{"formula": "AgAsSe2", "sg": "R-3m", "xc": "PBEsol+D3(BJ)", "density of states within about 0.2 eV of the Fermi energy [states/eV per atom]": 0.180, "mean magnitude of the group velocity on the Fermi surface [10⁵ m/s]": 5.551}
{"formula": "PtNi₃GeSi₃", "sg": "Pm, #6", "case": "+1.5% axial strain in the [001] direction", "xc": "r2SCAN", "density of states within about 0.2 eV of the Fermi energy [states/eV per atom]": 0.322, "strain energy [meV atom⁻¹]": 1.560, "axial stress under uniaxial loading (tensile positive) [GPa]": 2.344}
{"formula": "Al₂PI", "sg": "P6̄m2, #187", "xc": "vdW-DF-cx", "density of states within about 0.2 eV of the Fermi energy [states/eV per atom]": 0.368}
{"formula": "TiNbMo₂", "sg": "Imm2, #44", "xc": "r2SCAN", "density of states within about 0.2 eV of the Fermi energy [states/eV per atom]": 0.843}
{"formula": "AlSn", "sg": "P6̄m2, #187", "case": "-4.5% [0001] uniaxial strain, lateral dimensions fixed", "xc": "LDA", "density of states within about 0.2 eV of the Fermi energy [states/eV per atom]": 0.352, "axial stress under uniaxial loading (tensile positive) [GPa]": -6.584}
{"formula": "TiCoTe4", "sg": "P2/m", "xc": "PBEsol", "density of states within about 0.2 eV of the Fermi energy [states/eV per atom]": 0.528}
{"formula": "GST124 (GeSb₂Te₄)", "sg": "R3̄m, #166", "case": "+2% [11̄00] uniaxial strain, lateral dimensions fixed", "xc": "r²SCAN+rVV10", "remark": "doubtful", "density of states within about 0.2 eV of the Fermi energy [states/eV per atom]": 0.320}
{"formula": "WCrP₂Cl₂", "sg": "P6̄m2, #187", "case": "1 GPa", "xc": "rev-vdW-DF2", "density of states within about 0.2 eV of the Fermi energy [states/eV per atom]": 0.824}
{"formula": "In₂NAs", "sg": "P4̄m2, #115", "xc": "r2SCAN", "density of states within about 0.2 eV of the Fermi energy [states/eV per atom]": 0.107}
{"formula": "LaMnPS", "sg": "P4/nmm, #129", "xc": "RPBE", "density of states within about 0.2 eV of the Fermi energy [states/eV per atom]": 0.482, "near-EF spin polarization [%]": 0.99, "max. atomic spin moment ms [μB]": 1.574}
{"formula": "L11 PtPd", "xc": "PBE", "density of states within about 0.2 eV of the Fermi energy [states/eV per atom]": 1.944, "mean magnitude of the group velocity on the Fermi surface [10⁵ m/s]": 3.279}
{"formula": "TiTaVSi₆", "sg": "P2, #3", "case": "-2% biaxial strain parallel to (001)", "xc": "r2SCAN", "density of states within about 0.2 eV of the Fermi energy [states/eV per atom]": 0.257, "strain energy [meV atom⁻¹]": 16.62, "average in-plane stress (tensile positive) [GPa]": -9.997}